Computed values

Within r²SCAN, LaAuAl(100) (Pnma) (outermost layer Au, subsurface Al) is found to have a mean in-plane tensile surface stress of 0.4 N/m. Within r²SCAN, the (11-2) surface of Y6As3PSe2 (C2/m) (ending in Y6As3PSe2 over Y6As3PSe2) is found to have a change in distance of the outermost Y atoms from the slab midplane on relaxation of -0.15 Å, a change in distance of the outermost Se atoms from the slab midplane on relaxation of 0.10 Å, a change in distance of the outermost As atoms from the slab midplane on relaxation of 0.11 Å and a change in distance of the outermost P atoms from the slab midplane on relaxation of 0.02 Å. Sm on Cd's site in Cd2TeSe (I-42d) was studied in r2SCAN+rVV10 with HSE06 band edges (remark: 4f levels left out), where its trap level Et − Ev (0/+) equals 1.45 eV and its trap depth Ec − Et (0/+) equals 0.01 eV. Within r2SCAN+rVV10, SiAsSe₃(101̄7) (R3̄) (outermost layer Se, subsurface Se (out of SiSe), Si (out of SiSe), Se, As and Se) is found to have a γ_surf of 0.3 J m-2. Within r2SCAN+rVV10, CaMnBi₂(102) (P4/nmm) (outermost layer MnBi, subsurface Ca) is found to have a γ_surf of 0.6 J m-2. Copper in an interstitial position (Cuᵢ) in TeSe₂ (R3̄m) (in the growth environment that most promotes this defect) was studied in r2SCAN+rVV10 with HSE06 band edges, where its defect formation energy E^f for a mid-gap Fermi level equals 0.30 eV. Hydrogen in an interstitial position (Hᵢ) in Ba₂BiInS₅ (Cmc2₁) was studied in HSE, where its trap level Et − Ev (-/+) equals 1.74 eV and its trap depth Ec − Et (-/+) equals 0.53 eV. The (11-20) surface of AgMo6S8 (R-3) (ending in S over MoS) was studied in r²SCAN, where its mean in-plane tensile surface stress equals 0.3 N/m. SrSc₂O₄(001) (Cmcm) (outermost layer SrO, subsurface O, from the bulk band edges) was studied in r²SCAN, where its E_vac − E_VBM equals 4.0 eV. Within r²SCAN, Zn₂SiO₅(010) (Imm2) (outermost layer 2 O, subsurface 2 Zn, from the bulk band edges) is found to have an E_vac − E_VBM of 7.2 eV. Within r²SCAN, SrPdPt(001) (Imma) (outermost layer half a plane of Sr, subsurface 2 Pd and, on the other side, outermost layer half a plane of Sr, subsurface 2 Pt) is found to have a mean surface energy γ of 1.13 J m-2 and a mean direction-averaged surface stress (tensile positive) of 1.5 N/m. Ho₃FeB₇(010) (Cmcm) (outermost layer 2 B, subsurface Ho) was studied in r²SCAN, where its WF equals 3.2 eV. Within r²SCAN, Ta₄NiP(100) (P4/mcc) (outermost layer P, subsurface Ta) is found to have a WF of 4.4 eV. The (100) surface of AgHfO(PO4) (C2/c) (ending in O over O and AgHfOP, from the bulk band edges) was studied in r²SCAN, where its E_vac − E_VBM equals 6.5 eV. Within r²SCAN, the (010) surface of LaRhIn2 (Cmcm) (ending in La over 2 In) is found to have a WF of 3.1 eV. Within r2SCAN+rVV10 with HSE06 band edges, Cr on Zn's site in HgZnSe2 (Pna21) is found to have a FWHM at room temperature of the luminescence from hole capture by a centre of charge 0 of 0.26 eV. Hydrogen in an interstitial position (Hᵢ) in Ba₂YTaO₆ (I4/m) (in the growth environment that most promotes this defect) was studied in r2SCAN with HSE06 band edges, where its ΔEf(q = +1) with the Fermi energy at the VBM equals -1.58 eV and its ΔEf(q = -1) with the Fermi energy at the VBM equals 6.43 eV. Lithium in an interstitial position (Liᵢ) in ReO3-type ScF₃ (in the growth environment that most promotes this defect) was studied in r2SCAN with HSE06 band edges (remark: further charges may be stable), where its ΔEf(q = +1) with the Fermi energy at the VBM equals -6.66 eV and its ΔEf(q = 0) with the Fermi energy at the VBM equals 0.14 eV. The (101) surface of LaCu (Pnma) (ending in La over La and Cu) was studied in r²SCAN, where its mean in-plane tensile surface stress equals 1.4 N/m. Ti₂Co₆B(111) (Fm3̄m) (outermost layer TiCo₃, subsurface B) was studied in r²SCAN, where its γ_surf equals 2.7 J m-2. tetragonal CaTiO₃(101) (I4/mcm) (outermost layer half a plane of CaO, subsurface O, from the bulk band edges) was studied in HSE, where its EA equals 3.7 eV. Within r2SCAN+rVV10 with HSE06 band edges, antisite tellurium on the mercury sublattice (TeHg) in HgCdTe₂ (P3m1) (remark: further charges may be stable) is found to have a trap level Et − Ev (+/2+) of 0.03 eV, a trap depth Ec − Et (+/2+) of 0.58 eV, a trap level Et − Ev (0/+) of 0.23 eV and a trap depth Ec − Et (0/+) of 0.39 eV. Within r²SCAN, antisite zinc on the gallium sublattice next to the indium vacancy (ZnGa–VIn) in InGaZnO₄ (P2/m) (modeled as an ordered alloy) (remark: Zn_Ga–v_In(-4) can rearrange into a lower defect; Zn_Ga–v_In(-4) may not be converged; Zn_Ga–v_In can rearrange into a lower defect) is found to have a pairing energy (Zn(Ga)[-] + V(In)[3-] → (Zn(Ga)–V(In))[4-], energy cost of separating the pair) of -0.95 eV. A neutral Rb vacancy in RbSbS2 (P-1) (site 2i at 0.21 0.89 0.08, Rb-rich) was studied in r2SCAN+rVV10, where its unrelaxed defect formation energy equals 4.08 eV and its variation of the total magnetic moment equals 1 μ_B. Within r²SCAN, a neutral Mg vacancy in Ba6Mg23 (Fm-3m) (site 32f at 0.12 0.12 0.12, Mg-rich) is found to have an unrelaxed defect formation energy of 1.07 eV and a variation of the total magnetic moment of 0.0 μ_B. Within r2SCAN+rVV10, SrSn₂As₂(011̄2) (R3̄m) (outermost layer Sn, subsurface As) is found to have a mean in-plane tensile surface stress of 0.7 N/m. YCu₇O₁₂(100) (Im3̄) (outermost layer 2 O, subsurface 2 O and 4 Cu, from the bulk band edges) was studied in r²SCAN, where its E_vac − E_VBM equals 6.9 eV. Within r2SCAN with HSE06 band edges, the gold vacancy (VAu) in Ba₄AgAuO₆ (Cmcm) is found to have an unpaired electron number in the q = +2 state of 1, an unpaired electron number in the q = +1 state of 0.00, an unpaired electron number in the q = 0 state of 1, an unpaired electron number in the q = -1 state of 2, an unpaired electron number in the q = -2 state of 1 and an unpaired electron number in the q = -3 state of 0.00. Within r²SCAN, the neutral palladium vacancy (VPd) in CoPdP (P4/nmm) (palladium chemical potential at its upper limit) is found to have an unrelaxed defect formation energy of 1.08 eV and a variation of the total magnetic moment of 0.0 μ_B. Within r²SCAN, Zn₂SnO₄ (P4₁22) is found to have a calculated smallest direct gap of 2.01 eV and a calculated band gap with SOC of 2.01 eV. Arsenic incorporated on the selenium sublattice (AsSe) in Hg₂P₂Se₆ (C2/c) (Wyck. 8f, x/a = 0.13, y/b = 0.2, z/c = 0.61) was studied in r2SCAN+rVV10 with HSE06 band edges, where its unpaired electron number in the q = +3 state equals 0.00, its unpaired electron number in the q = +1 state equals 0.00, its unpaired electron number in the q = 0 state equals 1 and its unpaired electron number in the q = -1 state equals 0.00. Within r2SCAN+rVV10 with HSE06 band edges, hydrogen in an interstitial position (Hᵢ) in monoclinic InSe (in the growth environment that most promotes this defect) is found to have a defect formation energy E^f for a mid-gap Fermi level of 1.81 eV.